a-SiO2 with 4.1 surface OH sites per nm², band of the O-H stretch of OH bonded to Hf (one mode per cell) at the reacting site after the step (O)2HfCl2* + H2O → (O)2HfCl(OH)* + HCl (earlier: HfCl4 binds at O-H and loses Cl as HCl, then the grafted group loses Cl as HCl to another O-H), A_cell = 1.5 nm² | DFT-PBEsol (remark: one small patch, and a learned potential made the glass; the product may have lower forms) | ⟨d⟩ of the stretching bonds: 0.967 Å
β-Si3N4(0001) with 6.0 NH2 and 6.0 NH per nm², band of the N-H stretch of hydrogen-bonded NH2 bonded to Hf and Si (the higher in wavenumber of 2 such; one mode per cell) at the reacting site before the step N-H* + N-Hf(NH2)3* → (N)2Hf(NH2)2* + NH3 (earlier: HfCl4 binds at N-H and loses Cl as HCl, then NH3 replaces the grafted group's Cl with NH2, releasing HCl (three times)), 1.5 nm² cell | DFT-PBEsol | ⟨d⟩ of the stretching bonds: 1.042 Å